Calculated properties

| Formula | System | Theory | Remark | ΔEr for forming the adsorbed products from the non-interacting reactants [eV] | ΔEr for non-interacting reactants going to non-interacting products [eV] |
|---|---|---|---|---|---|
| bare amorphous HfO2 | reaction Ru(tmm)(CO)3 → Ru(tmm)(CO)2* + CO (Ru(tmm)(CO)3 = tricarbonyl(trimethylenemethane)ruthenium) at a full inhibitor layer of aniline (bound by aniline → C6H6N* + H*; 1.7 per nm²), 1.19 nm² cell | rev-vdW-DF2//r2SCAN+rVV10 | not checked against measurements; one patch of a glass that a learned potential made | 0.80 | 0.78 |